Within PBEsol, N substituting for O in CuAuO2 (space group P63/mmc) (1 in 16) (remark: doubtful) is found to have a substitutional energy of 2.43 eV.